r2SCAN+rVV10 predicts that a surface Ge atom (bonded to H and 2 Ge; 0.3 Å above the adsorbate-free surface's top heavy atom) beside intact adsorbed 1,3-dimethylimidazol-2-ylidene on Si0.5Ge0.5(100)-(2×1), with one H on each dimer atom (coverage 0.82 per nm²) (remark: one random arrangement of the alloy; at best metastable, as a reacted form is lower; a bond of the surface opens) has a bond length Ge-H of 1.58 Å, a shortest bond length Ge-Ge of 2.46 Å and a longest bond length Ge-Ge of 2.48 Å.